Simulation summary

Crystal, Symmetry, Case, Method, Remark, Result
CuAl, C2/m, "v_{Al}–N_{i} complex, vacancy on the 4i Al site whose nearest neighbor is Cu at 2.43 Å, cell with β = 125°", PBEsol + defect scattering theory, "not checked against measurements; less reliable, as a host atom has left its site; probably only metastable against splitting into two defects", "average residual resistivity per at.% over crystal directions, dilute limit 23.6 μΩ cm per at.%"
TaSi2, P6222, "v_{Ta}–B_{i} complex, in a hole beside the vacant site", r2SCAN + defect scattering theory, not checked against measurements, "average residual resistivity per at.% over crystal directions, dilute limit 75.9 μΩ cm per at.%; a-axis residual resistivity per atomic percent in the dilute limit 91.6 μΩ cm per at.%; residual resistivity increase per at.% of defects along [001], dilute limit 44.5 μΩ cm per at.%"
Nb3Al, Pm-3n, rearranged defect originating from N_Al, PBEsol + defect scattering theory, not checked against measurements; the lattice has imaginary phonons in one or more functionals; may not be converged with the cell's size; a host atom left its site as it relaxed; probably only metastable against splitting into two defects, Δρ_0/c in the dilute limit 54.1 μΩ cm per at.%
ZrSi2, Cmcm, Cl on Si's site near Si on Zr's site, PBEsol + defect scattering theory, "not checked against measurements; less reliable, as a host atom has left its site; another form has nearly the same energy", "average residual resistivity per at.% over crystal directions, dilute limit 103 μΩ cm per at.%"